First-principles data

Q: What does r2SCAN+rVV10 give for La6AsP3Se2 in C2/m?
A: The absorptive part of the interband relative permittivity at 0.5 eV is 1.9, the absorptive part of the interband relative permittivity at 0.75 eV is 0.86, the absorptive part of the interband relative permittivity at 1 eV is 0.63, the absorptive part of the interband relative permittivity at 1.25 eV is 0.51, the absorptive part of the interband relative permittivity at 1.5 eV is 0.61 and the absorptive part of the interband relative permittivity at 2 eV is 3.5.

Task: estimate the DFT-r2SCAN result for ZrPd6Ag in P4/mmm.
Answer: absorptive part of the interband relative permittivity at 3 eV 19 and absorptive part of the interband relative permittivity at 5 eV 5.9

Task: estimate the DFT-r2SCAN result for CaYIrGa in Amm2.
Answer: absorptive part of the interband relative permittivity at 3 eV 9.8 and absorptive part of the interband relative permittivity at 5 eV 4.9

Q: What does DFT-r2SCAN give for CaMg3Ir in P2_1/m?
A: The absorptive part of the interband relative permittivity at 0.5 eV is 82, the absorptive part of the interband relative permittivity at 0.75 eV is 53, the absorptive part of the interband relative permittivity at 1 eV is 40, the absorptive part of the interband relative permittivity at 1.25 eV is 30, the absorptive part of the interband relative permittivity at 1.5 eV is 19 and the absorptive part of the interband relative permittivity at 2 eV is 12.

Q: What does DFT-r2SCAN give for YCu8In3 in R3m?
A: The absorptive part of the interband relative permittivity at 0.5 eV is 91, the absorptive part of the interband relative permittivity at 0.75 eV is 68, the absorptive part of the interband relative permittivity at 1 eV is 63, the absorptive part of the interband relative permittivity at 1.25 eV is 49, the absorptive part of the interband relative permittivity at 1.5 eV is 46 and the absorptive part of the interband relative permittivity at 2 eV is 25.

Task: estimate the DFT-r2SCAN result for Hf2NbC2 in C2/c.
Answer: absorptive part of the interband relative permittivity at 3 eV 12 and absorptive part of the interband relative permittivity at 5 eV 11

Task: estimate the DFT-r2SCAN result for Ni4GeSi3 in P21/m.
Answer: absorptive part of the interband relative permittivity at 3 eV 13 and absorptive part of the interband relative permittivity at 5 eV 15

Task: estimate the DFT-r2SCAN result for BaZn2SnSi in I4mm.
Answer: absorptive part of the interband relative permittivity at 0.5 eV 18, absorptive part of the interband relative permittivity at 0.75 eV 15, absorptive part of the interband relative permittivity at 1 eV 15, absorptive part of the interband relative permittivity at 1.25 eV 19, absorptive part of the interband relative permittivity at 1.5 eV 20 and absorptive part of the interband relative permittivity at 2 eV 23

Q: What does DFT-r2SCAN give for TaV2Mo2 in R-3m?
A: The absorptive part of the interband relative permittivity at 3 eV is 21 and the absorptive part of the interband relative permittivity at 5 eV is 17.

Task: estimate the DFT-r2SCAN result for YRhIn5 in P4/mmm.
Answer: absorptive part of the interband relative permittivity at 0.5 eV 34, absorptive part of the interband relative permittivity at 0.75 eV 32, absorptive part of the interband relative permittivity at 1 eV 30, absorptive part of the interband relative permittivity at 1.25 eV 25, absorptive part of the interband relative permittivity at 1.5 eV 26 and absorptive part of the interband relative permittivity at 2 eV 26

Q: What does DFT-r2SCAN give for Y3RhPt2ZnIn2 in Amm2?
A: The absorptive part of the interband relative permittivity at 3 eV is 12 and the absorptive part of the interband relative permittivity at 5 eV is 7.9.

Task: estimate the DFT-r2SCAN result for ScMg2Zr2 in I4/mmm.
Answer: absorptive part of the interband relative permittivity at 3 eV 13 and absorptive part of the interband relative permittivity at 5 eV 4.1